First-principles data

crystal  space group  case  theory  remark  result
rock-salt ScS  #225  -  LAK  -  average DOS within approximately ±0.4 eV of the Fermi level 0.516 states/eV per atom
hexagonal TaNb5N6  #189  -  GGA-PBEsol  -  average DOS within approximately ±0.4 eV of the Fermi level 0.211 states/eV per atom; shear modulus (VRH average) 216.2 GPa; VRH-averaged elastic modulus E 536.8 GPa; elastic stiffness constant C11 632.1 GPa; elastic stiffness constant C12 223.4 GPa; elastic stiffness constant C13 182.7 GPa
monoclinic Nb2AlC  #8  -  HSE06 hybrid DFT  -  average DOS within approximately ±0.4 eV of the Fermi level 0.286 states/eV per atom
orthorhombic HfNbSn  #42  -  GGA-PBEsol  doubtful: it relaxed to a cell whose proportions differ from the given one's by over 8%  average DOS within approximately ±0.4 eV of the Fermi level 0.798 states/eV per atom; maximum zone-centre phonon frequency ω_max of the modelled cell 206.0 cm-1; E_mix (ref. Nb2Sn and Hf2Sn, both I4/mmm) 10.69 meV/atom
orthorhombic Sr4InGa5Si2  #44  constrained to the Ba4InGa5Si2 lattice  optB86b-vdW  -  average DOS within approximately ±0.4 eV of the Fermi level 0.406 states/eV per atom
orthorhombic Hf2ZrGa3Al6  #69  -  vdW-DF2  -  average DOS within approximately ±0.4 eV of the Fermi level 0.321 states/eV per atom
orthorhombic Pb3Si3Ge2  #25  -  optB88-vdW  -  average DOS within approximately ±0.4 eV of the Fermi level 0.213 states/eV per atom; shear modulus (VRH average) 20.12 GPa; VRH-averaged elastic modulus E 51.97 GPa; maximum zone-centre phonon frequency ω_max of the modelled cell 327.5 cm-1; E_mix (ref. Pb3Ge5 and Pb3Si5, both Pmm2) 30.41 meV/atom; ν_VRH 0.292
monoclinic In2CuGa3O6  #12  (001) plane strained biaxially by +1.5%  GGA-PBEsol  -  average DOS within approximately ±0.4 eV of the Fermi level 0.212 states/eV per atom; E_strain 4.727 meV/atom; average in-plane stress (tensile positive) 4.070 GPa
orthorhombic TiMoSi4C6  #25  -  r2SCAN-L  -  average DOS within approximately ±0.4 eV of the Fermi level 0.250 states/eV per atom
Pd5PtSn2  I4/mmm  -  GGA-PBEsol  -  average DOS within approximately ±0.4 eV of the Fermi level 0.392 states/eV per atom; shear modulus (VRH average) 70.13 GPa; VRH-averaged elastic modulus E 187.1 GPa; maximum zone-centre phonon frequency ω_max of the modelled cell 214.3 cm-1; E_mix (ref. Pt3Sn and Pd3Sn, both Pm-3m) -9.929 meV/atom; ν_VRH 0.334
trigonal LiYAl4  #164  -  vdW-DF3-opt2  -  average DOS within approximately ±0.4 eV of the Fermi level 0.427 states/eV per atom
antiperovskite Ni3ZnC  -  -  HISS  -  average DOS within approximately ±0.4 eV of the Fermi level 0.500 states/eV per atom
Pd2Au8InSn  P-1  -  BEEF-vdW  -  average DOS within approximately ±0.4 eV of the Fermi level 0.334 states/eV per atom
AlB2-type ScB2  #191  -  DFT-LDA  -  average DOS within approximately ±0.4 eV of the Fermi level 0.293 states/eV per atom
tetragonal Ti3RuZnCd  #139  -  AM05  -  average DOS within approximately ±0.4 eV of the Fermi level 0.798 states/eV per atom
Ca3Y2ScPt6  C2  -  DFT-LDA  -  average DOS within approximately ±0.4 eV of the Fermi level 0.480 states/eV per atom
ScZrIn  Cmcm  -  optB86b-vdW  -  average DOS within approximately ±0.4 eV of the Fermi level 1.227 states/eV per atom
monoclinic CrAuSe4  #10  -  GGA-PBEsol  -  average DOS within approximately ±0.4 eV of the Fermi level 0.248 states/eV per atom; maximum site-projected spin moment 2.684 μB
monoclinic Mg2GaSi  #5  -  HSE06 hybrid DFT  -  average DOS within approximately ±0.4 eV of the Fermi level 0.168 states/eV per atom
orthorhombic InS  #63  -  r2SCAN meta-GGA  -  average DOS within approximately ±0.4 eV of the Fermi level 0.330 states/eV per atom
BaAuO2  C2/m  -  mBEEF  -  average DOS within approximately ±0.4 eV of the Fermi level 1.152 states/eV per atom
tetragonal MgFePt2  #123  -  HSE06 hybrid DFT  doubtful: the run may have ended in a false, metastable or unconverged electronic or spin state  average DOS within approximately ±0.4 eV of the Fermi level 0.270 states/eV per atom; spin polarisation of the electronic states near the Fermi level -36.12 %; maximum site-projected spin moment 3.689 μB
hexagonal W5TiN6  #187  -  rev-vdW-DF2  -  average DOS within approximately ±0.4 eV of the Fermi level 0.438 states/eV per atom
monoclinic AgAu5In  #8  -  r2SCAN meta-GGA  -  average DOS within approximately ±0.4 eV of the Fermi level 0.270 states/eV per atom; maximum zone-centre phonon frequency ω_max of the modelled cell 132.6 cm-1; E_mix (ref. Ag6In and Au6In, both C2/m) -34.68 meV/atom